With r²SCAN on HSE06 geometries, we obtain for Mg on C's site next to a vacancy of C in C (Fd-3m) (charge -3, spin 1/2, about Ci symmetry, nucleus: C with 4 C at 1.53 to 1.55 Å, 2.43 Å from the atom with the most spin, mean of 2 alike) (remark: in a test radical the isotropic part was over 25% off the all-electron value) a ¹³C Fermi contact term a of 12.7 MHz and a b(¹³C) (where A∥ = a + 2b) of 1.82 MHz.
Calculations on Si-site Mg complexed with C-site P in 4H-silicon carbide (4H polytype, charge +2, spin 3/2, on the quasi-cubic site of C and the quasi-cubic site of Si, about C3v symmetry, nucleus: C with 3 Si at 1.85 to 1.89 Å and 1 Mg at 2.09 Å, with the most spin, mean of 3 alike) with DD-PBE0 on HSE06 geometries yield a ¹³C Fermi contact term a of 14.2 MHz, a b(¹³C) (where A∥ = a + 2b) of 15.9 MHz and a spin-up minus spin-down electron count in the atom's Voronoi cell of 0.512 electrons.